When Cu2TiF8 [C2/m] is calculated with r2SCAN meta-GGA, the hole mass parallel to the c-axis is 1.4 mₑ and the hole effective mass along [010] is 48 mₑ.
We ran r2SCAN+rVV10 on Cs2BaI4 [C2/m] and found that its m*h (8° off [10−1]) is 0.55 mₑ, its hole effective mass along [010] is 1.9 mₑ and its m*h (13° off [101]) is 3.3 mₑ.
When AcNpO4 [C2/c] is calculated with r2SCAN meta-GGA, the m* of holes at 15° from the c-axis is 2.2 mₑ and the mh* (15° from a*) is 9.2 mₑ.
We ran r2SCAN+rVV10 on Tl3CeBi3S8 [R-3m] and found that its hole eff. mass (ab plane) is 0.36 mₑ and its hole mass parallel to the c-axis is 0.60 mₑ.
When C7H18N2 [Cmc21] is calculated with r2SCAN+rVV10, the hole effective mass along [100] is 1.2 mₑ, the hole mass parallel to the c-axis is 3.8 mₑ and the hole effective mass along [010] is 16 mₑ.
When Cs2CaMgAs2 [Ibam] is calculated with r2SCAN+rVV10, the hole effective mass along [100] is 0.87 mₑ, the hole mass parallel to the c-axis is 3.2 mₑ and the hole effective mass along [010] is 13 mₑ.
We ran r2SCAN meta-GGA on AlRhO3 [P63/mmc] and found that its hole eff. mass (ab plane) is 10 mₑ and its hole mass parallel to the c-axis is 5.5 mₑ.
We ran r2SCAN+rVV10 on Sr4SnTe5 [I4/mmm] and found that its hole eff. mass (ab plane) is 0.11 mₑ.
We ran r2SCAN+rVV10 on BaThAs2 [R-3m] and found that its hole eff. mass (ab plane) is 0.47 mₑ and its hole mass parallel to the c-axis is 0.82 mₑ.
When V5Se2S6 [C2/m] is calculated with r2SCAN meta-GGA, the mh at 16° to the (001) plane normal is 0.79 mₑ, the mh* (16° from a) is 4.8 mₑ and the hole effective mass along [010] is 5.8 mₑ.
When C7H15B10CoS2 [P-1] is calculated with r2SCAN+rVV10, the m*h (7° off [11−1]) is 30 mₑ.
When CaY2F8 [Fmm2] is calculated with r2SCAN meta-GGA, the hole effective mass along [010] is 14 mₑ and the hole mass parallel to the c-axis is 19 mₑ.
We ran r2SCAN+rVV10 on Tl3GdBr6 [C2] and found that its hole effective mass along [010] is 0.87 mₑ, its mh* (7° from a*) is 1.4 mₑ and its m* of holes at 7° from the c-axis is 2.5 mₑ.
We ran r2SCAN+rVV10 on C18H16O2 [P21/c] and found that its m* of holes at 5° from the c-axis is 1.6 mₑ, its hole effective mass along [010] is 13 mₑ and its mh* (5° from a*) is 31 mₑ.
When Ba4PSe2Cl [P2/m] is calculated with r2SCAN+rVV10, the hole effective mass along [010] is 0.37 mₑ, the mh* along [101] is 0.97 mₑ and the mh* along [10−1] is 5.0 mₑ.
We ran r2SCAN+rVV10 on Na2CaGeCl6 [R3] and found that its hole eff. mass (ab plane) is 4.3 mₑ and its hole mass parallel to the c-axis is 6.7 mₑ.